Calculated properties

Compound; Space group; Theory; Vibrational contribution to the free energy at 50 K [meV per atom]; Vibrational contribution to the free energy at 100 K [meV per atom]; Vibrational contribution to the free energy at 200 K [meV per atom]; Vibrational contribution to the free energy at 298 K [meV per atom]; Vibrational contribution to the free energy at 600 K [meV per atom]; Vibrational contribution to the free energy at 1000 K [meV per atom]
tetragonal Ni₄P₄Ta₅; I4/m; DFT-r2SCAN; 42; 40; 26; 3; -110; -318
hexagonal AlBBaF₂O₃; P6̄2c; DFT-r2SCAN; 84; 82; 73; 56; -27; -189